DFT results

* clean W(110), reaction FC6H4NH2 → C6H5FN* + H* (by C-H scission), 1.13 nm² periodic slab, gas held at 10 Pa: transition-state theory on optB88-vdW//r²SCAN+rVV10 (remark: r2SCAN+rVV10 missed its lab check on sticking probabilities; with estimated vibrations) log10 of the forward rate constant from the adsorbed state (s⁻¹) at 250 °C 6.0
* diamond cubic Si in Fd-3m, B on Si's site next to a vacancy of Si, charge -1, spin 1, about C3v symmetry, nucleus: Si with 4 Si at 2.36 to 2.37 Å, 3.99 Å from the atom with the most spin, mean of 6 alike: r²SCAN on HSE06 geometries (remark: the isotropic part lacks core polarization) ²⁹Si a$_{iso}$ -14.5 MHz, anisotropic ²⁹Si hyperfine constant b (A∥ = a + 2b) -2.00 MHz